amorphous InGaZnO4 generated with a cooling rate of 3 K/ps, O atom (bonded to 1 In, 1 Ga and 2 Zn; to 2 In and 1 Zn without the defect; 2.60 Å from the defect) at interstitial H (charge -1; as a hydroxyl; nearest metals Ga at 2.4 Å, Ga at 2.5 Å, Zn at 2.5 Å, Ga at 2.6 Å and In at 2.7 Å) / LAK on r2SCAN geometries (remark: such values missed their lab check; a learned potential made the glass; metals trap two of the electrons, and in HSE06 such forms are almost never as stable as charge +1; includes a lasting rearrangement of the glass; the sign means little, as η is near 1) / ¹⁷O quadrupole coupling C_Q (eQV_zz/h): -2.79 MHz